1. gaseous BMe(NH2), name: amido(methyl)boron: G0W0@ωB97X-D3(BJ)//ωB97X-D3(BJ) (remark: not checked against measurements) ionisation energy of occupied level 1, counted from the highest, degenerate levels grouped 7.6 eV, ionisation energy of occupied level 2, counted from the highest, degenerate levels grouped 11.2 eV, ionisation energy of occupied level 3, counted from the highest, degenerate levels grouped 12.7 eV, ionisation energy of occupied level 4, counted from the highest, degenerate levels grouped 13.0 eV, ionisation energy of occupied level 5, counted from the highest, degenerate levels grouped 14.2 eV, ionisation energy of occupied level 6, counted from the highest, degenerate levels grouped 14.4 eV
2. gaseous CF3OO, name: trifluoromethylperoxyl radical: G0W0@ωB97X-D3(BJ)//ωB97X-D3(BJ) (remark: not checked against measurements) ionisation energy of occupied level 1, counted from the highest, degenerate levels grouped 12.3 eV, ionisation energy of occupied level 2, counted from the highest, degenerate levels grouped 12.9 eV, ionisation energy of occupied level 3, counted from the highest, degenerate levels grouped 15.7 eV, ionisation energy of occupied level 4, counted from the highest, degenerate levels grouped 16.7 eV, ionisation energy of occupied level 5, counted from the highest, degenerate levels grouped 16.9 eV, ionisation energy of occupied level 6, counted from the highest, degenerate levels grouped 17.3 eV
3. gaseous RhCp(C2Me2)(CO), name: (2-butyne)(carbonyl)(cyclopentadienyl)rhodium: G0W0@ωB97X-D3(BJ)//ωB97X-D3(BJ) (remark: not checked against measurements) ionisation energy of occupied level 1, counted from the highest, degenerate levels grouped 7.2 eV, ionisation energy of occupied level 2, counted from the highest, degenerate levels grouped 7.9 eV, ionisation energy of occupied level 3, counted from the highest, degenerate levels grouped 8.1 eV, ionisation energy of occupied level 4, counted from the highest, degenerate levels grouped 9.0 eV, ionisation energy of occupied level 5, counted from the highest, degenerate levels grouped 9.2 eV, ionisation energy of occupied level 6, counted from the highest, degenerate levels grouped 10.2 eV
4. gaseous W(CO)4(py), name: tetracarbonyl(pyridine)tungsten: G0W0@ωB97X-D3(BJ)//ωB97X-D3(BJ) (remark: not checked against measurements) ionisation energy of occupied level 1, counted from the highest, degenerate levels grouped 7.0 eV, ionisation energy of occupied level 2, counted from the highest, degenerate levels grouped 7.2 eV, ionisation energy of occupied level 3, counted from the highest, degenerate levels grouped 7.4 eV, ionisation energy of occupied level 4, counted from the highest, degenerate levels grouped 10.9 eV, ionisation energy of occupied level 5, counted from the highest, degenerate levels grouped 11.8 eV, ionisation energy of occupied level 6, counted from the highest, degenerate levels grouped 12.3 eV
5. gaseous BClI2, name: chlorodiiodoborane: G0W0@ωB97X-D3(BJ)//ωB97X-D3(BJ) ionisation energy of occupied level 1, counted from the highest, degenerate levels grouped 9.7 eV, ionisation energy of occupied level 2, counted from the highest, degenerate levels grouped 10.1 eV, ionisation energy of occupied level 3, counted from the highest, degenerate levels grouped 10.6 eV, ionisation energy of occupied level 4, counted from the highest, degenerate levels grouped 10.9 eV, ionisation energy of occupied level 5, counted from the highest, degenerate levels grouped 11.3 eV, ionisation energy of occupied level 6, counted from the highest, degenerate levels grouped 13.4 eV
6. gaseous TaHCl, name: chlorohydridotantalum: G0W0@ωB97X-D3(BJ)//ωB97X-D3(BJ) (remark: not checked against measurements; a ground state's spin is unsure) ionisation energy of occupied level 1, counted from the highest, degenerate levels grouped 7.7 eV, ionisation energy of occupied level 2, counted from the highest, degenerate levels grouped 8.6 eV, ionisation energy of occupied level 3, counted from the highest, degenerate levels grouped 10.9 eV, ionisation energy of occupied level 4, counted from the highest, degenerate levels grouped 11.1 eV, ionisation energy of occupied level 5, counted from the highest, degenerate levels grouped 12.3 eV, ionisation energy of occupied level 6, counted from the highest, degenerate levels grouped 13.5 eV
7. gaseous LaH3, name: lanthanum trihydride: G0W0@ωB97X-D3(BJ)//ωB97X-D3(BJ) (remark: not checked against measurements) ionisation energy of occupied level 1, counted from the highest, degenerate levels grouped 9.0 eV, ionisation energy of occupied level 2, counted from the highest, degenerate levels grouped 9.5 eV, ionisation energy of occupied level 3, counted from the highest, degenerate levels grouped 26.2 eV
8. gaseous Nb(NtBu)Br3, name: tribromo(tert-butylimido)niobium: G0W0@ωB97X-D3(BJ)//ωB97X-D3(BJ) (remark: not checked against measurements) ionisation energy of occupied level 1, counted from the highest, degenerate levels grouped 9.9 eV, ionisation energy of occupied level 2, counted from the highest, degenerate levels grouped 10.5 eV, ionisation energy of occupied level 3, counted from the highest, degenerate levels grouped 11.1 eV, ionisation energy of occupied level 4, counted from the highest, degenerate levels grouped 11.2 eV, ionisation energy of occupied level 5, counted from the highest, degenerate levels grouped 11.8 eV, ionisation energy of occupied level 6, counted from the highest, degenerate levels grouped 12.2 eV
9. gaseous PdH2, name: palladium dihydride: G0W0@ωB97X-D3(BJ)//ωB97X-D3(BJ) (remark: not checked against measurements; a species has a lower, rearranged form) ionisation energy of occupied level 1, counted from the highest, degenerate levels grouped 9.1 eV, ionisation energy of occupied level 2, counted from the highest, degenerate levels grouped 10.0 eV, ionisation energy of occupied level 3, counted from the highest, degenerate levels grouped 10.4 eV, ionisation energy of occupied level 4, counted from the highest, degenerate levels grouped 11.2 eV, ionisation energy of occupied level 5, counted from the highest, degenerate levels grouped 11.6 eV, ionisation energy of occupied level 6, counted from the highest, degenerate levels grouped 11.7 eV
10. gaseous MoCl2(NCMe)2, name: bis(acetonitrile)dichloromolybdenum: G0W0@ωB97X-D3(BJ)//ωB97X-D3(BJ) (remark: not checked against measurements) ionisation energy of occupied level 1, counted from the highest, degenerate levels grouped 6.7 eV, ionisation energy of occupied level 2, counted from the highest, degenerate levels grouped 6.8 eV, ionisation energy of occupied level 3, counted from the highest, degenerate levels grouped 7.5 eV, ionisation energy of occupied level 4, counted from the highest, degenerate levels grouped 7.7 eV, ionisation energy of occupied level 5, counted from the highest, degenerate levels grouped 9.4 eV, ionisation energy of occupied level 6, counted from the highest, degenerate levels grouped 9.7 eV
11. gaseous MoO2Cl2(AsH3), name: (arsine)dichlorodioxomolybdenum: G0W0@ωB97X-D3(BJ)//ωB97X-D3(BJ) (remark: not checked against measurements) ionisation energy of occupied level 1, counted from the highest, degenerate levels grouped 10.5 eV, ionisation energy of occupied level 2, counted from the highest, degenerate levels grouped 11.6 eV, ionisation energy of occupied level 3, counted from the highest, degenerate levels grouped 11.7 eV, ionisation energy of occupied level 4, counted from the highest, degenerate levels grouped 11.9 eV, ionisation energy of occupied level 5, counted from the highest, degenerate levels grouped 12.2 eV, ionisation energy of occupied level 6, counted from the highest, degenerate levels grouped 12.5 eV
12. gaseous SnCl3(NMe2), name: trichloro(dimethylamido)tin: G0W0@ωB97X-D3(BJ)//ωB97X-D3(BJ) ionisation energy of occupied level 1, counted from the highest, degenerate levels grouped 9.4 eV
13. gaseous SnCl3(NSi2H6), name: trichloro(disilylamido)tin: G0W0@ωB97X-D3(BJ)//ωB97X-D3(BJ) ionisation energy of occupied level 1, counted from the highest, degenerate levels grouped 10.5 eV
14. gaseous Ir(O2CH)3, name: tris(formato)iridium: G0W0@ωB97X-D3(BJ)//ωB97X-D3(BJ) (remark: not checked against measurements) ionisation energy of occupied level 1, counted from the highest, degenerate levels grouped 9.0 eV, ionisation energy of occupied level 2, counted from the highest, degenerate levels grouped 9.5 eV, ionisation energy of occupied level 3, counted from the highest, degenerate levels grouped 11.9 eV, ionisation energy of occupied level 4, counted from the highest, degenerate levels grouped 12.2 eV, ionisation energy of occupied level 5, counted from the highest, degenerate levels grouped 12.7 eV, ionisation energy of occupied level 6, counted from the highest, degenerate levels grouped 13.4 eV
15. gaseous InMe(NiPr2), name: (diisopropylamido)(methyl)indium: G0W0@ωB97X-D3(BJ)//ωB97X-D3(BJ) (remark: not checked against measurements) ionisation energy of occupied level 1, counted from the highest, degenerate levels grouped 6.9 eV, ionisation energy of occupied level 2, counted from the highest, degenerate levels grouped 7.6 eV, ionisation energy of occupied level 3, counted from the highest, degenerate levels grouped 9.4 eV, ionisation energy of occupied level 4, counted from the highest, degenerate levels grouped 9.9 eV, ionisation energy of occupied level 5, counted from the highest, degenerate levels grouped 11.4 eV, ionisation energy of occupied level 6, counted from the highest, degenerate levels grouped 11.8 eV
16. gaseous InMe2(GeH3), name: (germyl)dimethylindium: G0W0@ωB97X-D3(BJ)//ωB97X-D3(BJ) ionisation energy of occupied level 1, counted from the highest, degenerate levels grouped 8.9 eV
17. gaseous SiMe2F2, name: difluorodimethylsilane: G0W0@ωB97X-D3(BJ)//ωB97X-D3(BJ) ionisation energy of occupied level 1, counted from the highest, degenerate levels grouped 11.7 eV, ionisation energy of occupied level 2, counted from the highest, degenerate levels grouped 13.7 eV, ionisation energy of occupied level 3, counted from the highest, degenerate levels grouped 14.4 eV, ionisation energy of occupied level 4, counted from the highest, degenerate levels grouped 14.5 eV, ionisation energy of occupied level 5, counted from the highest, degenerate levels grouped 14.7 eV, ionisation energy of occupied level 6, counted from the highest, degenerate levels grouped 15.1 eV
18. gaseous GaH, name: gallium monohydride: G0W0@ωB97X-D3(BJ)//ωB97X-D3(BJ) ionisation energy of occupied level 1, counted from the highest, degenerate levels grouped 8.4 eV
19. gaseous BHMe2, name: dimethylborane: G0W0@ωB97X-D3(BJ)//ωB97X-D3(BJ) ionisation energy of occupied level 1, counted from the highest, degenerate levels grouped 11.7 eV, ionisation energy of occupied level 2, counted from the highest, degenerate levels grouped 11.7 eV, ionisation energy of occupied level 3, counted from the highest, degenerate levels grouped 13.9 eV, ionisation energy of occupied level 4, counted from the highest, degenerate levels grouped 14.5 eV, ionisation energy of occupied level 5, counted from the highest, degenerate levels grouped 14.9 eV, ionisation energy of occupied level 6, counted from the highest, degenerate levels grouped 16.2 eV
20. gaseous Zr(O)H, name: hydridooxozirconium: G0W0@ωB97X-D3(BJ)//ωB97X-D3(BJ) (remark: not checked against measurements) ionisation energy of occupied level 1, counted from the highest, degenerate levels grouped 7.0 eV, ionisation energy of occupied level 2, counted from the highest, degenerate levels grouped 10.2 eV, ionisation energy of occupied level 3, counted from the highest, degenerate levels grouped 11.4 eV, ionisation energy of occupied level 4, counted from the highest, degenerate levels grouped 11.6 eV, ionisation energy of occupied level 5, counted from the highest, degenerate levels grouped 25.8 eV, ionisation energy of occupied level 6, counted from the highest, degenerate levels grouped 36.9 eV
21. gaseous AlH(AsH3), name: (arsine)hydridoaluminium: G0W0@ωB97X-D3(BJ)//ωB97X-D3(BJ) ionisation energy of occupied level 1, counted from the highest, degenerate levels grouped 7.5 eV
22. gaseous Si(nBu)F2, name: butyldifluorosilicon: G0W0@ωB97X-D3(BJ)//ωB97X-D3(BJ) (remark: not checked against measurements) ionisation energy of occupied level 1, counted from the highest, degenerate levels grouped 8.8 eV, ionisation energy of occupied level 2, counted from the highest, degenerate levels grouped 11.8 eV, ionisation energy of occupied level 3, counted from the highest, degenerate levels grouped 12.3 eV, ionisation energy of occupied level 4, counted from the highest, degenerate levels grouped 12.3 eV, ionisation energy of occupied level 5, counted from the highest, degenerate levels grouped 12.5 eV, ionisation energy of occupied level 6, counted from the highest, degenerate levels grouped 12.7 eV
23. gaseous Mo(NtBu)(NMe2), name: (tert-butylimido)(dimethylamido)molybdenum: G0W0@ωB97X-D3(BJ)//ωB97X-D3(BJ) (remark: not checked against measurements) ionisation energy of occupied level 1, counted from the highest, degenerate levels grouped 7.2 eV, ionisation energy of occupied level 2, counted from the highest, degenerate levels grouped 7.3 eV, ionisation energy of occupied level 3, counted from the highest, degenerate levels grouped 7.8 eV, ionisation energy of occupied level 4, counted from the highest, degenerate levels grouped 8.2 eV, ionisation energy of occupied level 5, counted from the highest, degenerate levels grouped 8.8 eV, ionisation energy of occupied level 6, counted from the highest, degenerate levels grouped 9.0 eV
24. gaseous SbO2Cl, name: chlorodioxoantimony: G0W0@ωB97X-D3(BJ)//ωB97X-D3(BJ) ionisation energy of occupied level 1, counted from the highest, degenerate levels grouped 11.7 eV
25. gaseous Sn(vinyl), name: vinyltin: G0W0@ωB97X-D3(BJ)//ωB97X-D3(BJ) (remark: not checked against measurements) ionisation energy of occupied level 1, counted from the highest, degenerate levels grouped 6.7 eV, ionisation energy of occupied level 2, counted from the highest, degenerate levels grouped 9.0 eV, ionisation energy of occupied level 3, counted from the highest, degenerate levels grouped 9.3 eV, ionisation energy of occupied level 4, counted from the highest, degenerate levels grouped 10.4 eV, ionisation energy of occupied level 5, counted from the highest, degenerate levels grouped 13.0 eV, ionisation energy of occupied level 6, counted from the highest, degenerate levels grouped 13.4 eV
26. gaseous TiCl3(OiPr), name: trichloro(isopropoxo)titanium: G0W0@ωB97X-D3(BJ)//ωB97X-D3(BJ) (remark: not checked against measurements) ionisation energy of occupied level 1, counted from the highest, degenerate levels grouped 11.3 eV, ionisation energy of occupied level 2, counted from the highest, degenerate levels grouped 11.3 eV, ionisation energy of occupied level 3, counted from the highest, degenerate levels grouped 12.2 eV, ionisation energy of occupied level 4, counted from the highest, degenerate levels grouped 12.3 eV, ionisation energy of occupied level 5, counted from the highest, degenerate levels grouped 12.6 eV, ionisation energy of occupied level 6, counted from the highest, degenerate levels grouped 12.6 eV
27. gaseous NbCl5(OMe2), name: pentachloro(dimethyl ether)niobium: G0W0@ωB97X-D3(BJ)//ωB97X-D3(BJ) (remark: not checked against measurements) ionisation energy of occupied level 1, counted from the highest, degenerate levels grouped 10.6 eV, ionisation energy of occupied level 2, counted from the highest, degenerate levels grouped 11.2 eV, ionisation energy of occupied level 3, counted from the highest, degenerate levels grouped 11.2 eV, ionisation energy of occupied level 4, counted from the highest, degenerate levels grouped 11.7 eV, ionisation energy of occupied level 5, counted from the highest, degenerate levels grouped 11.8 eV, ionisation energy of occupied level 6, counted from the highest, degenerate levels grouped 12.6 eV
28. gaseous PhEt, name: ethylbenzene: G0W0@ωB97X-D3(BJ)//ωB97X-D3(BJ) ionisation energy of occupied level 1, counted from the highest, degenerate levels grouped 8.9 eV, ionisation energy of occupied level 2, counted from the highest, degenerate levels grouped 9.1 eV, ionisation energy of occupied level 3, counted from the highest, degenerate levels grouped 11.9 eV, ionisation energy of occupied level 4, counted from the highest, degenerate levels grouped 12.3 eV, ionisation energy of occupied level 5, counted from the highest, degenerate levels grouped 12.6 eV, ionisation energy of occupied level 6, counted from the highest, degenerate levels grouped 13.1 eV
29. gaseous Bi(vinyl)3, name: trivinylbismuth: G0W0@ωB97X-D3(BJ)//ωB97X-D3(BJ) ionisation energy of occupied level 1, counted from the highest, degenerate levels grouped 8.8 eV
30. gaseous ZrCl(NMe2)2, name: chlorobis(dimethylamido)zirconium: G0W0@ωB97X-D3(BJ)//ωB97X-D3(BJ) (remark: not checked against measurements) ionisation energy of occupied level 1, counted from the highest, degenerate levels grouped 6.1 eV, ionisation energy of occupied level 2, counted from the highest, degenerate levels grouped 8.6 eV, ionisation energy of occupied level 3, counted from the highest, degenerate levels grouped 9.0 eV, ionisation energy of occupied level 4, counted from the highest, degenerate levels grouped 10.8 eV, ionisation energy of occupied level 5, counted from the highest, degenerate levels grouped 11.2 eV, ionisation energy of occupied level 6, counted from the highest, degenerate levels grouped 11.3 eV
31. gaseous InMe2(CH2SiMe3), name: dimethyl(trimethylsilylmethyl)indium: G0W0@ωB97X-D3(BJ)//ωB97X-D3(BJ) ionisation energy of occupied level 1, counted from the highest, degenerate levels grouped 8.7 eV
32. gaseous InMe2I, name: iododimethylindium: G0W0@ωB97X-D3(BJ)//ωB97X-D3(BJ) ionisation energy of occupied level 1, counted from the highest, degenerate levels grouped 9.1 eV